DFT results

compound  symmetry  system  theory  remark  result  observed
RbCdBiF6  P312  -  r²SCAN+D3(BJ)-ATM  -  ε_∞ (isotropic average) 2.204; long-wavelength index of refraction (isotropic average) 1.485; birefringence Δn (n_e − n_o) -0.107  -
CaPbCdO2ICl  Cm  -  r2SCAN  -  ε_∞ (isotropic average) 4.335; long-wavelength index of refraction (isotropic average) 2.082  -
ordered Ba0.5Sr0.5SbO2Cl  Amm2  -  r²SCAN+D3(BJ)-ATM  -  ε_∞ (isotropic average) 3.823; long-wavelength index of refraction (isotropic average) 1.955  -
FrLaO2  P6_3/mmc  in the unit cell of FrYO2  SG4  -  ε_∞ (isotropic average) 4.652; long-wavelength index of refraction (isotropic average) 2.157; birefringence Δn (n_e − n_o) -0.076  -
SnO2  P3_221  -  r²SCAN+D3(BJ)-ATM  -  ε_∞ (isotropic average) 3.595; long-wavelength index of refraction (isotropic average) 1.896; birefringence Δn (n_e − n_o) 0.038  SnO2 (P42/mnm): electronic permittivity = 4.1 (approximate value); SnO2 (cassiterite, P42/mnm): size of the birefringence = 0.0973 (at 578 nm, 289 K); SnO2 (rutile, P42/mnm): refractive index = 2.006
δ-TaNO  -  -1.5% equibiaxial strain in (001)  LDA  -  ε_∞ (isotropic average) 7.600; long-wavelength index of refraction (isotropic average) 2.757; birefringence Δn (n_e − n_o) -0.110  -
K2AuCuS2  C2/m  in the unit cell of K2AuCuSe2  r²SCAN+D4  -  ε_∞ (isotropic average) 4.302; long-wavelength index of refraction (isotropic average) 2.074  -
MgSnAsP  I2_12_12_1  -  PBEsol  doubtful  ε_∞ (isotropic average) 10.62; long-wavelength index of refraction (isotropic average) 3.259  -
ordered Ga2Si0.5Ge0.5Se  I-4  -  GAM  doubtful  ε_∞ (isotropic average) 12.37; long-wavelength index of refraction (isotropic average) 3.517  -
K3Rh3Te5Se  Cm  -  PBEsol  doubtful  ε_∞ (isotropic average) 16.05; long-wavelength index of refraction (isotropic average) 4.007  -
RbHS  P2_1/m  -  PBEsol  -  ε_∞ (isotropic average) 2.914; long-wavelength index of refraction (isotropic average) 1.707  -
ordered Rb0.25K0.75BrF  Amm2  -  r2SCAN  -  ε_∞ (isotropic average) 2.679; long-wavelength index of refraction (isotropic average) 1.637  -
Sc3In2GaN6  P3m1  -  r²SCAN+D3(BJ)  -  ε_∞ (isotropic average) 6.256; long-wavelength index of refraction (isotropic average) 2.501  -
Sr2OPo  P4/nmm  shear strain of +4.5% between the [001] and [110] directions  AM05  -  ε_∞ (isotropic average) 6.103; long-wavelength index of refraction (isotropic average) 2.470  -
Cs2SeF2Br2Cl2  Fmmm  -  r2SCAN  -  ε_∞ (isotropic average) 3.137; long-wavelength index of refraction (isotropic average) 1.771  -
RbMgSb  P4/nmm  -  PBEsol  doubtful  ε_∞ (isotropic average) 7.703; long-wavelength index of refraction (isotropic average) 2.775  -